Computed values

orthorhombic W₃S₂Te₂Se₂ [Imm2]
functional: MS-PBEl
remark: doubtful: it includes the strain energy of another functional's geometry
energy of mixing from W3S2Se4 and W3S2Te4 in the P-6m2 structure: 0.844 meV/atom